Simulation summary

HSE06 on r²SCAN geometries predicts that a Zn atom (bonded to 4 O; to 5 O without the defect; 2.34 Å from the defect) at interstitial H (charge +1; as a hydroxyl; nearest metals Zn at 2.3 Å, Zn at 2.3 Å, Zn at 2.6 Å, Zn at 2.6 Å and In at 2.8 Å) in a-InGaZnO4 (remark: such values missed their lab check; a learned potential made the glass) has a quadrupole coupling C_Q of ⁶⁷Zn of 19.7 MHz.